{"compound": "KAl(SeO4)2", "space_group": "P-3", "method": "DFT-r2SCAN", "nearest neighbours (Se–O) [Å]": 1.61, "nearest neighbours (Al–O) [Å]": 1.89, "nearest neighbours (K–O) [Å]": 2.94}
{"compound": "tetragonal zinc tetracyanonickelate", "space_group": "P42/mcm", "method": "DFT-HSE06", "computed band gap [eV]": 5.27}
{"compound": "tetragonal La2Ir4CuGe3", "space_group": "P-4m2", "method": "DFT-r2SCAN", "shear modulus [GPa]": 52.0, "Young's modulus [GPa]": 141, "Poisson ratio": 0.35, "density [g/cm³]": 12, "hydrostatic bulk modulus [GPa]": 161, "universal anisotropy index": 0.05}
{"compound": "tetragonal TaMnNi6", "space_group": "P4/mmm", "method": "DFT-r2SCAN", "sizes of spin moments (with spin-orbit coupling, Mn) [μB]": 3.77, "sizes of spin moments (with spin-orbit coupling, Ni) [μB]": 0.23, "net spin moment (with spin-orbit coupling) [μB per formula unit]": 4.97}
{"compound": "tetragonal ZrTa3Nb4", "space_group": "P4/mmm", "method": "DFT-r2SCAN", "shear modulus [GPa]": 37.5, "Young's modulus [GPa]": 105, "Poisson ratio": 0.40, "density [g/cm³]": 11.3, "hydrostatic bulk modulus [GPa]": 168, "universal anisotropy index": 0.13}
{"compound": "orthorhombic SrIrGe2", "space_group": "Cmcm", "method": "DFT-r2SCAN", "volume [Å³ per atom]": 21.3}
{"compound": "monoclinic Gd2ICl5", "space_group": "Pm", "system": "155Gd Mössbauer effect", "method": "r2SCAN+rVV10", "mean isomer shift against a source in SmPd3 [mm/s]": 0.63}
{"compound": "hexagonal ScAgSn", "space_group": "P-62m", "method": "DFT-r2SCAN", "field gradient Vzz (Sc) [×10²¹ V/m²]": 1.49, "field gradient's asymmetry (Sc)": 0.77, "quadrupole coupling size (Sc) [MHz]": 7.91, "highest NQR line (Sc) [MHz]": 1.59, "field gradient Vzz (Ag) [×10²¹ V/m²]": -0.50, "field gradient's asymmetry (Ag)": 0.59}